Computed values

Q: What does DFT (LDA) give for α-Bi2SeO5 [Aem2] (+3% biaxial strain in the (001) plane)?
A: The computed smallest direct gap is 2.920 eV.

Q: What does r2SCAN+D3(BJ)-ATM give for LaZrNbO6 [P312]?
A: The static dielectric constant is 29.0.

Q: What does evGW0@PBEsol give for Rb4Li2BiSb [Amm2] (+3% uniaxial strain along [001], other dimensions held)?
A: The computed smallest direct gap is 1.315 eV.

Q: What does SevenNet-0+D3(BJ) (machine-learned potential) give for orthorhombic ordered HgSe0.6Te0.4 [Imm2, orthorhombic] (remark: without LO-TO splitting)?
A: The highest zone-center phonon is 162 cm⁻¹.

Task: estimate the mBJ result for trigonal Ba3HfTi2O9 [P-3m1, trigonal] (remark: doubtful).
Answer: hole mass (harmonic mean over directions) 1.396 m_e

Q: What does DFT-PBEsol give for monoclinic Lu2BiAsO8 [C2, monoclinic] ((001) biaxial strain, ε = -2.4%)?
A: The computed smallest direct gap is 1.504 eV.

Q: What does HISS give for hexagonal V2PdN [P63/mmc, hexagonal]?
A: The density of states within about 0.2 eV of the Fermi level is 0.434 states/eV per atom.

Q: What does DFT (r2SCAN) give for Li2TlAsCl6 [R-3]?
A: The hole mass (harmonic mean over directions) is 0.765 m_e.

Task: estimate the PET-OMAD-S (machine-learned potential) result for cubic tungsten triselenide (WSe3) [Pm-3m, cubic] ((001) biaxial strain, ε = +2.4%) (remark: without LO-TO splitting).
Answer: highest zone-center phonon 255 cm⁻¹

Q: What does DFT (r2SCAN) give for Mg3SnSe4 [I-42m]?
A: The static dielectric constant is 10.0.

Task: estimate the DFT-PBEsol result for BaSrC4 [P-1].
Answer: computed band gap 2.14 eV

Q: What does r2SCAN+rVV10 give for FeMo5Ge2 [P-4m2] (remark: doubtful: it includes the strain energy of another functional's geometry)?
A: The formation energy is -0.05 eV per atom.

Task: estimate the PET-MAD-S 1.6 (machine-learned potential) result for rhombohedral CsClF6 [R-3, rhombohedral].
Answer: volume 16.9 Å³ per atom

Q: What does r2SCAN+rVV10 give for monoclinic AlBN2 [Cm, monoclinic] ((001) biaxial strain, ε = +0.75%)?
A: The computed smallest direct gap is 4.072 eV.

Q: What does PET-OMat-S (machine-learned potential) give for Y3Fe2Cd [P4/mmm]?
A: The shear modulus (Hill average) is 24.00 GPa, the Young's modulus (Hill average) is 61.61 GPa, the elastic constant C11 is 88.06 GPa, the elastic constant C12 is 17.65 GPa, the elastic constant C13 is 31.30 GPa and the elastic constant C33 is 92.46 GPa.

Task: estimate the hybrid DFT (HSE06) result for tetragonal CuAg2In [I4/mmm, tetragonal].
Answer: volume 17.3 Å³ per atom

Q: What does hybrid DFT (HSE06) give for monoclinic NiPd5Ag2 [P2/m, monoclinic]?
A: The computed band gap is 0.00 eV.

Q: What does DFT-PBEsol give for Al2B4N5As [R3] (remark: doubtful: two programs disagree under PBEsol)?
A: The birefringence (extraordinary less ordinary index) is 0.043.

Task: estimate the hybrid DFT (HSE06) result for tetragonal ZrAg5Ga [P4/mmm, tetragonal].
Answer: density of states within about 0.2 eV of the Fermi level 0.589 states/eV per atom

Task: estimate the MACE-MPA-0 (machine-learned potential) result for tetragonal TaRu2Cu [I-4m2, tetragonal].
Answer: shear modulus (Hill average) 70.11 GPa, Young's modulus (Hill average) 190.8 GPa, elastic constant C11 287.3 GPa, elastic constant C12 237.3 GPa, elastic constant C13 184.1 GPa and elastic constant C33 284.8 GPa

Task: estimate the DFT (r2SCAN) result for trigonal cesium zirconium chloride (Cs2ZrCl6) [P-3m1, trigonal] (uniaxial strain ∥ [1-100]: +1.5%).
Answer: lowest optical phonon at the zone centre (negative if imaginary) 42.99 cm⁻¹

Task: estimate the GW (G0W0 from r2SCAN) result for Cs2AgCl [P4/mmm].
Answer: computed smallest direct gap 2.856 eV

Q: What does DFT (r2SCAN) give for hexagonal SrAgSb [P-6m2, hexagonal]?
A: The formation energy is -0.82 eV per atom.

Task: estimate the r2SCAN-L result for In2Ga3P4As [R3m].
Answer: volume 23.0 Å³ per atom